## monoclinic hafnium oxide, Lu–Sr defect pair (LuHf–SrHf)
r2SCAN results
remark: the host may rearrange around Lu_Hf–Sr_Hf(0); the host may rearrange around Sr_Hf(+1)
pairing energy (Lu_Hf^- + Sr_Hf^+ -> (Lu_Hf–Sr_Hf)^0, positive = bound): 0.79 eV